Computed values

We ran r2SCAN+rVV10 on a shorted capacitor of wurtzite Al0.67Sc0.33N (0001) between Ni(111) electrodes (8 cation planes thick, ordered alloy with zigzag chains of the rarer cation, fcc Ni strained to fit the film, abrupt single-domain model, at the interface that the polarization points toward) (remark: not checked against measurements) and found that its N_contacts/A for N(film)–Ni(electrode) is 1.2 per nm², its closest N(film)···Ni(electrode) contact is 2.31 Å, its average N–Ni contact length (N in the film, Ni in the electrode) is 2.31 Å, its N_contacts/A for Al(film)–Ni(electrode) is 16.9 per nm², its closest Al(film)···Ni(electrode) contact is 2.47 Å and its average Al–Ni contact length (Al in the film, Ni in the electrode) is 2.65 Å.